When Mg2PBr (space group R-3m) is calculated with DFT (r2SCAN), the calculated band gap is 2.90 eV.
We ran DD-r2SCANH with spin-orbit coupling on LaBiO2Cl2 (space group P4mm) and found that its calculated band gap is 3.85 eV.